Crystal & Functional & Electron barrier from the lower sheet into the upper [eV] \\
\hline
PtTe2/GaS bilayer & r²SCAN+rVV10 with HSE06 band edges & -0.356 \\
MoTeSe on MoTe2 & r²SCAN+rVV10 with HSE06 band edges & -0.392 \\
ZrSe2/HfSe2 bilayer & r²SCAN+rVV10 with HSE06 band edges & -0.154 \\
ZrSSe on WSe2 & r²SCAN+rVV10 with HSE06 band edges & -1.368 \\
PtSeTe/MoSeTe bilayer & r²SCAN+rVV10 with HSE06 band edges & -0.209 \\
MoxW1−xS2 (x = 0.25)/WTeSe bilayer & r²SCAN+rVV10 with HSE06 band edges & -0.013 \\
antimonene/TeO2 bilayer & r²SCAN+rVV10 with HSE06 band edges & -0.443 \\
Cu2WS4/antimonene bilayer & r²SCAN+rVV10 with HSE06 band edges & -0.331 \\
InSe/ZrNCl bilayer & r²SCAN+rVV10 with HSE06 band edges & 0.457 \\
MoSTe/MoSe2 bilayer & r²SCAN+rVV10 with HSE06 band edges & 0.483 \\
MoxW1−xSe2 (x = 0.75)/WSe2 bilayer & r²SCAN+rVV10 with HSE06 band edges & -0.216 \\
MoTe2/antimonene bilayer & r²SCAN+rVV10 with HSE06 band edges & -0.349 \\